HfZrO₄ (#7), tungsten–strontium complex (W_Hf–Sr_Hf), polar orthorhombic phase, Hf and Zr in alternate (001) planes, charge -2, spin 1, about C1 symmetry, nucleus: O with 1 W at 2.07 Å, 1 Hf at 2.13 Å and 1 Zr at 2.15 Å, 2.07 Å from the atom with the most spin / PBEsol on HSE06 geometries / isotropic ¹⁷O hyperfine constant A_iso: 2.50 MHz / A_dip(¹⁷O) (A∥ = A_iso + 2A_dip): 1.78 MHz / atomic spin population (Voronoi partitioning): 0.069 electrons
theta-Al₂O₃, hydrogen–hydrogen complex (Hᵢ–Hᵢ), charge -1, spin 1/2, about C1 symmetry, nucleus: O with 3 Al at 1.76 to 1.83 Å, 2.53 Å from the atom with the most spin / PBEsol on HSE06 geometries (remark: this charge is never the stable one) / isotropic ¹⁷O hyperfine constant A_iso: -31.6 MHz / A_dip(¹⁷O) (A∥ = A_iso + 2A_dip): -6.49 MHz / eQV_zz/h at the ¹⁷O nucleus: 3.39 MHz / atomic spin population (Voronoi partitioning): 0.041 electrons
baddeleyite (ZrO₂), substitutional manganese on the zirconium site, charge +1, spin 2, about C1 symmetry, nucleus: O with 1 Mn at 1.83 Å and 2 Zr at 2.13 to 2.20 Å, 1.83 Å from the atom with the most spin / HSE06 / isotropic ¹⁷O hyperfine constant A_iso: -3.03 MHz / A_dip(¹⁷O) (A∥ = A_iso + 2A_dip): -5.18 MHz / eQV_zz/h at the ¹⁷O nucleus: -4.19 MHz / quadrupolar asymmetry parameter η_Q: 0.25 / atomic spin population (Voronoi partitioning): 0.099 electrons / integrated s spin density inside the atomic PAW sphere: 0.002 electrons
ferroelectric orthorhombic HfO₂, vacancy–titanium complex (V_O–Ti_Hf), charge +1, spin 1/2, on the O site with 4 Hf at a mean 2.18 Å, about C1 symmetry, nucleus: O with 3 Hf at 2.09 to 2.32 Å and 1 Ti at 2.23 Å, 2.23 Å from the atom with the most spin / r2SCAN on HSE06 geometries (remark: the electron may be partly the host's own; in a test radical the isotropic part was over 25% off the all-electron value) / isotropic ¹⁷O hyperfine constant A_iso: -5.20 MHz / A_dip(¹⁷O) (A∥ = A_iso + 2A_dip): -2.26 MHz
zircon-type ZrSiO₄, nitrogen–fluorine complex (N_O–F_O), charge -1, spin 1/2, about Cs symmetry, nucleus: O with 1 Si at 1.63 Å and 2 Zr at 2.18 to 2.32 Å, 2.32 Å from the atom with the most spin / DD-PBE0 on HSE06 geometries (remark: this charge is never the stable one) / isotropic ¹⁷O hyperfine constant A_iso: 1.46 MHz / A_dip(¹⁷O) (A∥ = A_iso + 2A_dip): -0.78 MHz / eQV_zz/h at the ¹⁷O nucleus: -3.34 MHz / atomic spin population (Voronoi partitioning): 0.011 electrons
bixbyite Y₂O₃, nitrogen–nitrogen complex (N_O–N_O), charge +2, spin 1, about C2 symmetry, nucleus: O with 4 Y at 2.20 to 2.35 Å, 4.61 Å from the atom with the most spin, mean of 2 alike / PBEsol on HSE06 geometries / isotropic ¹⁷O hyperfine constant A_iso: -1.21 MHz / A_dip(¹⁷O) (A∥ = A_iso + 2A_dip): -0.46 MHz / eQV_zz/h at the ¹⁷O nucleus: -0.77 MHz / atomic spin population (Voronoi partitioning): 0.006 electrons
rutile TiO2 (P42/mnm), Os on Ti's site, charge 0, spin 1, about D2h symmetry, nucleus: O with 1 Os at 1.95 Å and 2 Ti at 2.00 Å, 1.95 Å from the atom with the most spin, mean of 2 alike / PBEsol on HSE06 geometries / isotropic ¹⁷O hyperfine constant A_iso: 1.31 MHz / A_dip(¹⁷O) (A∥ = A_iso + 2A_dip): 4.15 MHz / eQV_zz/h at the ¹⁷O nucleus: -2.88 MHz / atomic spin population (Voronoi partitioning): 0.123 electrons
quartz (SiO₂) (#154), copper–magnesium complex (Cuᵢ–Mg_Si), charge +2, spin 3/2, about C1 symmetry, nucleus: O with 1 Si at 1.68 Å and 1 Mg at 1.93 Å, 3.18 Å from the atom with the most spin / HSE06 / isotropic ¹⁷O hyperfine constant A_iso: -14.5 MHz / A_dip(¹⁷O) (A∥ = A_iso + 2A_dip): -42.7 MHz / eQV_zz/h at the ¹⁷O nucleus: -14.5 MHz / quadrupolar asymmetry parameter η_Q: 0.42 / atomic spin population (Voronoi partitioning): 0.853 electrons / integrated s spin density inside the atomic PAW sphere: 0.012 electrons
monoclinic Ga₂O₃, lithium–lithium complex (Li_Ga–Li_Ga), charge -1, spin 1/2, on the Ga site with 4 O at a mean 1.84 Å and the Ga site with 4 O at a mean 1.84 Å, about C2 symmetry, nucleus: O with 2 Ga at 1.84 to 1.94 Å and 1 Li at 1.91 Å, with the most spin, mean of 2 alike / DD-PBE0 on HSE06 geometries / isotropic ¹⁷O hyperfine constant A_iso: -91.7 MHz / A_dip(¹⁷O) (A∥ = A_iso + 2A_dip): -79.9 MHz / eQV_zz/h at the ¹⁷O nucleus: 6.20 MHz / atomic spin population (Voronoi partitioning): 0.493 electrons
MgO, substitutional silver on the magnesium site, charge 0, spin 1/2, about D4h symmetry, nucleus: O with 5 Mg at 2.09 to 2.13 Å and 1 Ag at 2.14 Å, 2.14 Å from the atom with the most spin, mean of 2 alike / PBEsol on HSE06 geometries / isotropic ¹⁷O hyperfine constant A_iso: -46.9 MHz / A_dip(¹⁷O) (A∥ = A_iso + 2A_dip): -25.5 MHz / eQV_zz/h at the ¹⁷O nucleus: -3.98 MHz / atomic spin population (Voronoi partitioning): 0.158 electrons